{"compound": "hexagonal CoTi3Hf3SeS", "space_group": "P-6", "method": "DFT (LDA)", "formation energy [eV per atom]": -0.9}
{"compound": "tetragonal In2Ca3O6", "space_group": "I4/mmm", "method": "mBEEF", "hole mass (harmonic mean over directions) [m_e]": 0.914}
{"compound": "In2Sc3AlN6", "space_group": "Pm", "method": "MACE-MPA-0+D3(BJ) (machine-learned potential)", "lowest optical phonon at the zone centre (negative if imaginary) [cm⁻¹]": 110.8}
{"compound": "cubic HfSi3C4", "space_group": "P-43m", "system": "Imm2-ordered, unlike-pair fraction 50%", "method": "DFT-r2SCAN", "formation energy [eV per atom]": -0.2}
{"compound": "tetragonal ordered RhIn0.25Al0.75", "space_group": "P4/mmm", "system": "-3% biaxial strain parallel to (001), zero out-of-plane strain", "method": "TASK", "density of states within about 0.2 eV of the Fermi level [states/eV per atom]": 0.253}
{"compound": "tetragonal Hf4CN", "space_group": "I4_1md", "method": "optB86b-vdW", "density of states within about 0.4 eV of the Fermi level [states/eV per atom]": 0.495}
{"compound": "trigonal PdCoSrO6", "space_group": "P-31m", "system": "+2% strain applied along the [0001] axis", "method": "optPBE-vdW", "remark": "doubtful: a missing or small moment may come from starting with too little spin, or none", "net magnetic moment [μB per atom]": 0.2}
{"compound": "tetragonal Cr7V", "space_group": "I4/mmm", "system": "at 6 GPa", "method": "DFT-HSE06", "theoretical band gap [eV]": 0.0}
{"compound": "orthorhombic CrAg2Se2F", "space_group": "Pmmn", "system": "FM", "method": "DFT-PBEsol", "density of states within about 0.4 eV of the Fermi level [states/eV per atom]": 0.144, "spin polarisation near the Fermi level [%]": 83.86, "largest spin moment on one atom [μB]": 2.773}
{"compound": "orthorhombic SiH3BrClF", "space_group": "Pnma", "method": "r2SCAN+rVV10", "formation energy [eV per atom]": -0.6}
{"compound": "Ag2CdSiSe2Te2", "space_group": "Fmm2", "system": "-1% biaxial strain in the (001) plane", "method": "DFT-r2SCAN", "energy relative to the unstrained cell [meV/atom]": 0.891, "mean in-plane stress, positive in tension [GPa]": -0.477}
{"compound": "orthorhombic SnPbS2", "space_group": "Amm2", "method": "r2SCAN+rVV10", "remark": "doubtful: the k-points may have missed a band edge, or a crossing of bands", "theoretical smallest direct gap [eV]": 1.425}